the aqueous oxidation of the Si-H bond of SiH(SiH3)2-H (a cluster model of silicon) by H2O2 with HF, 3 further explicit waters, etchant at 1 mol/L, its parts already together, one-step oxidation / LC-ωPBE-D3(BJ)/SMD//B3LYP-D4 (remark: this method missed its lab check) / ΔG‡ at 25 °C (maximum rise in G from the reactants or any prior minimum): 164.9 kJ mol⁻¹ / lg(k/s⁻¹) per bond from Eyring theory at 25 °C and c(preassociated etchant) = 1 mol/L: -16.1
Si–O bond cleavage by H2O in the hafnium silicate cluster SiF$_{3}$-OHf(OH)$_{3}$ in aqueous solution, associative reaction in pure water with 3 more waters included explicitly, alternative to the lowest route found / ωB97M-V/C-PCM//B3LYP-D4 (remark: this method missed its lab check; the metal has fewer neighbors than in many solids, so may react far more easily than its film; the metal may hold too few waters; forms with a further bridge, which can be much lower, were left out) / ΔG‡ at 25 °C (maximum rise in G from the reactants or any prior minimum): 45.5 kJ mol⁻¹